BaBi2ZrO6 (R-3)
functional: HISS+SOC
calculated band gap: 4.12 eV

BeZnO2 (I-42d), ε_biax = +1.5% in the (100) plane
functional: DD-RSH-CAM
calculated band gap: 6.19 eV

In4AlAs5 (I-4m2), on the lattice of In4AlP5
functional: TASK
calculated band gap: 1.68 eV

ordered In0.6Al0.4P0.8Sb0.2 (Imm2), uniaxial strain ε = -1.6% along [100]
functional: HSE06 hybrid DFT
calculated band gap: 1.04 eV

ordered Hg0.2Cd0.8Se0.4Te0.6 (R3m), in the HgZn4Se2Te3 lattice
functional: HISS
calculated band gap: 1.35 eV

TaCdAg (P4/nmm)
functional: HSE06 hybrid DFT
calculated band gap: 0.00 eV

MgCd5Te6 (R3)
functional: HISS+SOC
calculated band gap: 1.84 eV

ordered Ba2AuAs0.5P0.5 (P2/m)
functional: HISS
calculated band gap: 1.20 eV

Zn4SSe3 (P-43m)
functional: DD-r2SCANH
calculated band gap: 2.87 eV

Al3AsSb2 (P-3m1)
functional: r2SCAN meta-GGA
calculated band gap: 0.00 eV

ordered ZnSn0.5Ge0.5N2 (I-4)
functional: PBEsol0+SOC
calculated band gap: 2.63 eV

K2GeCl6 (I4/m), +4.5% shear deformation between [100] and [001]
functional: r2SCAN meta-GGA
calculated band gap: 2.47 eV